Simulation summary

| formula | case | method | remark | result |
|---|---|---|---|---|
| silanol-terminated SiO2(101) in the α-cristobalite structure, α_OH = 4.9 OH/nm² (single silanols only) | reaction O-AlMe2* + H2O + H2O → O-AlMe(OH)* + CH4 + H2O (co-reactant's ligand exchange; following O-H* + AlMe3 → O-AlMe2* + CH4; the grafted Al is bonded to one O and one OH of the surface), 1.63 nm² simulation cell | transition-state theory on rev-vdW-DF2//r²SCAN+rVV10 | r2SCAN+rVV10 missed its lab check on barriers; other bonds change too | log10 of the rate constant of crossing the barrier in s⁻¹ (from the adsorbed state, 100 °C) 6.0; log10 of the rate constant of crossing the barrier in s⁻¹ (from the adsorbed state, 200 °C) 7.5; log10 of the rate constant of crossing the barrier in s⁻¹ (from the adsorbed state, 300 °C) 8.4; log10 of the rate constant of crossing the barrier in s⁻¹ (from the adsorbed state, 400 °C) 9.1 |
| otherwise clean Si(001)-2×1 in which the first atom's dimer partner is one Sb atom | reaction Cl* + H* → HCl(g) (recombinative desorption) at neighbouring atoms of two dimers in one row (Si-Cl and Si-H), 2.36 nm² simulation cell | transition-state theory on RPBE//r²SCAN+rVV10 | r2SCAN+rVV10 missed its lab check on barriers; the products lie above the transition state; the saddle may be that of another motion | log10 of the rate constant of crossing the barrier in s⁻¹ (400 °C) -3.7; log10 of the rate constant of crossing the barrier in s⁻¹ (600 °C) 0.3; log10 of the rate constant of crossing the barrier in s⁻¹ (800 °C) 2.9; log10 of the rate constant of crossing the barrier in s⁻¹ (1000 °C) 4.6 |